1. Ni-terminated δ-Ni2Si(100) (axes b < a < c) with adsorbed cyclo[C(CH2CH3)CH2CH2CHCH]: rev-vdW-DF2 q_Bader(ads) -0.04 e, ΔΦ upon adsorption (1 adsorbate per 1.05 nm²) -1.00 eV, largest harmonic frequency of the adsorbed species 3097 1/cm
2. N2H4* on Ru(0001) at an acac precoverage of 1.9 nm⁻², 1.59 nm² cell, acac: acetylacetonate: rev-vdW-DF2 q_Bader(ads) 0.33 e, change in surface work function after adsorption -0.50 eV, largest harmonic frequency of the adsorbed species 3345 1/cm